orthorhombic V3GeC [Cmcm, no. 63]
functional: DFT-r2SCAN
r2SCAN electron-phonon resistivity at 300 K in the lowest-resistivity direction, including any SOC correction: 31.17 μΩ·cm

1T-HfS2 [P-3m1]
functional: PBEsol, with the gap widened to HSE06's
electronic dielectric constant with a scissor shift to the HSE06 band gap: 8.2
static dielectric constant ε0 with a scissor correction to the HSE06 gap: 30.6

diamond-cubic Ge
functional: r2SCAN+rVV10
formation energy from the elements: 0.00 eV/atom

rhombohedral ScSb3Te6 [R-3m, no. 166]
functional: Boltzmann equation in r2SCAN+rVV10
coherence fraction κC/(κP + κC) at 300 K from r2SCAN BTE calculations: 13.72 %
max/min LTC anisotropy at 300 K (DFT-r2SCAN + BTE): 3.01
minimum over directions of the lattice thermal conductivity κl at 300 K from r2SCAN Boltzmann transport: 0.63 W/(m·K)
average relative linewidth ⟨Γ/ω⟩ at 300 K from the r2SCAN phonon Boltzmann equation: 2.64 %
average κL at 300 K (BTE, r2SCAN): 1.48 W/(m·K)